TaF5 + Al(N(CH3)2)3 → Ta(N(CH3)2)F4 + Al(N(CH3)2)2F (ligand exchange, gas phase) by ωB97X-D3(BJ) -> entropy of reaction at 298 K and 1 bar 34.5 J/(mol K), vibrational zero-point term in Δ_rH 0.6 kJ mol⁻¹
polar orthorhombic (Pca21) Hf0.5Zr0.5O2 with V on 6.25% of the cation sites and N on 3.12% of the anion sites, stress-free, one quasi-random Hf15Zr15V2O62N2 cell, single domain, axis 1 the long one and 3 along the polarization as counted from fluorite by r2SCAN+rVV10 (remark: not checked against measurements; functionals disagree widely) -> piezoelectric coefficient d33 -2.1 pm/V, d33,f piezo coefficient of a clamped thin film (c-axis direction) -4.51 pm/V
an intermediate of the gas-phase reaction SiCl3(CH2CH2CH3) + Si(NH2)4 → SiCl2(NH2)(CH2CH2CH3) + SiCl(NH2)3, singlet, whose only reacting bonds are the old Si-N and the new Si-N, off the path; second reactant: a molecular model of an amino group; surface modeled: silicon nitride by PW6B95-D3(BJ)//ωB97X-D3(BJ) (remark: not checked against measurements) -> ΔH_298 with respect to the isolated reactants 1.0 kJ mol⁻¹
gaseous [MgF2]2, name: magnesium difluoride dimer by ωB97X-D3(BJ) -> Hirshfeld partial charge on each magnesium atom 0.75 e, lowest Hirshfeld partial charge on any F atom -0.44 e, most positive stockholder (Hirshfeld) charge of any F atom -0.31 e
bare α-quartz SiO2(0001), closed by siloxane bridges, recoil ejection of O from the surface, outermost surface O, 2-fold coordinated to Si, one run after a 10.5 eV kick straight out along the normal, lateral cell area 1.44 nm², 0 K by r2SCAN molecular dynamics -> upward displacement of the O atom at 4.93 fs 0.54 angstrom, upward displacement of the O atom at 10.93 fs 1.06 angstrom, upward displacement of the O atom at 20.11 fs 1.56 angstrom, upward displacement of the O atom at 33.93 fs 2.04 angstrom, upward displacement of the O atom at 54.65 fs 2.52 angstrom
bare AlN(10-10), C atom (bonded to 2 O, and to N of the surface) of intact adsorbed CO2, coverage 1.08 per nm² by r2SCAN ΔSCF on r2SCAN+rVV10 geometries (remark: its lab check passed, but had no case like this; less sure, as electrons probably drifted into a level that the hole pulls down) -> carbon 1s ionisation energy referred to the adsorbate-free surface's vacuum level after calibration against a single measured line 294.20 eV
hydrogenated amorphous silicon carbonitride (a-SiCN:H, 21 at.% H, Si46N32C26H28 cell), reaction Si-C + NH3 → Si-NH2 + H-C of one molecule with one Si-C bond, one representative site, d(Si–C) = 1.9 Å, attacked Si bound to 2 N + 2 C, leaving C to 2 H + 2 Si, ∠Si–C–X = 107°, 110°, 112° by r2SCAN+rVV10 (remark: the glass is a bond-switching model; this glass's gap and easiest reactions may be those of defects; the highest of 2 saddles; a higher saddle may lie on the way) -> zero-point correction to E_TS, with the free gas and the empty glass as reference 0.11 eV
bare Cu(111) surface, C atom (bonded to 3 H and N; one of 6 alike) of intact adsorbed HfCp(NMe2)3, areal coverage of 0.67 per square nanometer by RPBE ΔSCF on r2SCAN+rVV10 geometries (remark: not checked against measurements) -> E_B(C 1s) + Φ(adsorbate-free surface) − E_B(C 1s, C bonded to 3 H and N in gas-phase HfCp(NMe2)3) -0.63 eV
dissociation of NbFCl3 into NbFCl2 and Cl in the gas phase by PBE0-D3(BJ)//ωB97X-D3(BJ) (remark: not checked against measurements) -> bond dissociation energy (BDE) at 0 K 4.05 eV
N(Si)2 dangling-bond defect near the Si(001)/Si3N4 interface, 0.4 Å into the Si from interface 1, total charge 0, reaction: N• + H2 → N-H + H by DFT-r2SCAN (remark: one path at one site in one model; the released atom ends up bonded, not free; the reactants have a lower arrangement; not checked against measurements) -> formation energy of the initial state from the neutral dangling bond and gas-phase H2 0.76 eV
pair of bare W(110) and, as its reference, amorphous SiO2 with 4.1 OH/nm², initial uptake of HfI4 after the inhibitor bis(dimethylamino)dimethylsilane (100 Pa; a full layer wherever it stays), precursor pressure of 10 Pa by transition-state theory on r2SCAN+rVV10 (no better than guessing on published processes) (remark: this method missed its lab check on sticking probabilities; first steps on ideal surfaces, not a film's selectivity; one patch of a glass that a learned potential made; the limits are for a further step that takes 1 s or no time; the reference surface relaxed to a lower form; the slab has a lower form; this approach missed its lab check on selectivity; uptake on SiO2 may be too high; uptake on W(110) is rough) -> lower bound on log10 of the ratio of uptake rates, W(110) to SiO2, at 150 °C -6.4, lower bound on log10 of the ratio of uptake rates, W(110) to SiO2, at 250 °C -5.0, lower bound on log10 of the ratio of uptake rates, W(110) to SiO2, at 350 °C -4.1, upper limit of log10(R_W(110)/R_SiO2) for uptake at 150 °C -3.5, upper limit of log10(R_W(110)/R_SiO2) for uptake at 250 °C -2.7, upper limit of log10(R_W(110)/R_SiO2) for uptake at 350 °C -2.2
reaction Ru(cyclo[CH2CHCHCHCHCH])(C6H6)* → Ru(C6H6)* + cyclo[CH2CHCHCHCHCH]* on Ru/Si-terminated CsCl-type RuSi(110) by RPBE//rev-vdW-DF2 (remark: this method puts whole depositions too far uphill) -> ΔE of reaction with adsorbates at infinite separation -1.90 eV
regular C-C bond with added 2 H near the interface of SiO2 on the polar faces of 4H-SiC (model 4), depth 1.1 Å in the 4H-SiC, SiO2 on Si-face (0001), interface 1 by DFT-HSE06 (remark: one site in one model) -> total spin moment in charge state +1 1 μ_B, maximum Hirshfeld spin moment on a single atom (C), charge state +1 0.47 μ_B
a-InGaZnO (In:Ga:Zn = 3:1:2), O atom (neighbours Zn at 1.96 Å (which has 4 O), Zn at 2.05 Å (4 O), In at 2.11 Å (5 O), In at 2.31 Å (6 O)), pristine structure from quench run 1, 1 eV line broadening, absolute energy scale set by the measured peak of ZnO by r2SCAN with a full core hole (remark: not checked against measurements; a learned potential made the glass) -> absolute height of the 1st of 4 peaks in the oxygen K-edge absorption spectrum 0.91 Mb, O K-edge XANES peak height (absolute cross section, 2nd of 4 peaks) 0.73 Mb, O K-edge XANES peak cross-section (peak 3 of 4) 0.63 Mb, O K-edge NEXAFS peak height (absolute cross section, 4th of 4 peaks) 0.41 Mb
K + Sr system (two neutral atoms in free space), lowest state identified, spin-unrestricted SCF by scalar-relativistic r2SCAN -> ⟨S**2⟩ at r = 0.6 Å 0.75, ⟨S**2⟩ at r = 0.7 Å 0.75, ⟨S**2⟩ at r = 0.8 Å 0.76, ⟨S**2⟩ at r = 0.9 Å 1.08, ⟨S**2⟩ at r = 1 Å 8.75, ⟨S**2⟩ at r = 1.1 Å 3.79
MoCl4* on C2H5-precovered Mo(110), 3.6 C2H5 nm⁻², supercell area of 1.12 nm² by optB88-vdW//rev-vdW-DF2 (remark: the same calculation in rev-vdW-DF2 missed its lab check on clean surfaces; it may split as it lands; an adsorbed state may be short-lived) -> E_ads − E_ads(clean surface), positive if weaker 1.00 eV
Sb + W system (two neutral atoms in free space), lowest-energy state found, with respect to the isolated atoms by scalar-relativistic PBE0 (remark: not checked against measurements) -> V(r = 0.4 Å) 8256.5 eV, V(r = 0.45 Å) 5700.1 eV, V(r = 0.5 Å) 4062.5 eV, V(r = 0.6 Å) 2216.2 eV, V(r = 0.7 Å) 1268.1 eV, V(r = 0.8 Å) 746.6 eV
a 4-layer stack of WSe2 in AbA CaC AcA CbC stacking, sites lettered from the bottom, anions in capitals by rev-vdW-DF2 (remark: not checked against measurements) -> change in average atomic-site electrostatic potential from layer 1 to layer 2 (numbered from the bottom up) 61.3 mV, change in average atomic-site electrostatic potential from layer 2 to layer 3 (numbered from the bottom up) 0.0 mV, change in average atomic-site electrostatic potential from layer 3 to layer 4 (numbered from the bottom up) -61.3 mV
GaP, native P interstitial (P_i), most stable configuration of each charge state by DD-r2SCAN (remark: not checked against measurements) -> (-/0) charge transition level above the VBM 1.27 eV, pressure coefficient of the (0/-1) transition level relative to the valence band maximum 3 meV/GPa, d[E_C − ε(0/-1)]/dP -21 meV/GPa
the reaction AlH(Cp)* → Al(Cp)* + H* on Al-terminated Al3Ta(110) by rev-vdW-DF2 (remark: this method missed its lab check; the saddle is mainly another motion than the bond's breaking; the top lies below the separated reactants or products) -> energy barrier for the surface reaction from the adsorbed initial state 0.47 eV
H-covered In0.5Ga0.5P(001)-2×2, band of the P-P stretch of PH2 bonded to P (mixed with the motion of the slab's own bonds; one mode per cell) at the reacting site after the step PH3(g) + H* → PH2* + H2(g) (at a surface P atom; with one H on each dimer), 1.3 nm² surface cell by r2SCAN+rVV10 (remark: not checked against measurements; the product may have lower forms) -> integrated IR absorption intensity per cell, polarised along the surface normal 0.1 km/mol
amorphous Ga-Zn oxide (Ga:Zn = 1:1), Ga atom (neighbours O at 1.87, 1.91, 1.92, 2.01 and 2.06 Å; nearest metal Ga at 3.11 Å; 3.82 Å from the defect) at interstitial H (charge 0; as H on metal; nearest metals Zn at 1.8 Å, Ga at 2.6 Å, Ga at 2.7 Å, Ga at 2.8 Å and Ga at 2.9 Å) by HSE06 on r2SCAN geometries (remark: a learned potential made the glass; this method's Ga and In couplings were 30 to 70% too small in two measured radicals; the isotropic part lacks core polarization; this form is never the stable one in HSE06) -> Fermi contact term of the ⁶⁹Ga nucleus -13.4 MHz, ⁶⁹Ga hyperfine tensor eigenvalue closest to zero -12.4 MHz, gallium-69 principal hyperfine parameter A of intermediate magnitude -13.8 MHz, gallium-69 principal hyperfine parameter A of largest magnitude -14.0 MHz
gas-phase ion-pair formation e⁻ + SnCl2(OiPr) → SnCl(OiPr)⁺ + Cl⁻ + e⁻ by ωB97M-V//ωB97X-D3(BJ) (remark: not checked against measurements) -> minimum energy thermochemically required for the reaction at 0 K 7.30 eV
amorphous SiO2 with one OH group per six Si atoms (Si36O75H6 model), reaction Si-OH + HF → Si-F + H2O of one molecule with one Si-OH bond, one typical bond, r(Si–O) = 1.61 Å, CN(attacked Si) = 4 O, CN(leaving O) = 1 H + 1 Si, θ at O = 127° relative to the bond by r2SCAN+rVV10 (remark: barely checked against measurements; the glass is a bond-switching model; probably about 0.2 eV too low, to judge by coupled cluster on molecules; the highest of 2 saddles) -> ΔE‡ (relative to the separated gas molecule and glass) 0.59 eV, energy barrier relative to the most stable pre-reaction complex at the bond 1.14 eV